Na2SO4 (Cmcm) by r2SCAN+SOC => VB spin splitting 0.00 meV, VB spin-splitting coefficient α 0.00 eV Å, spin splitting of the conduction band 0.00 meV, spin-splitting coefficient α for conduction electrons 0.00 eV Å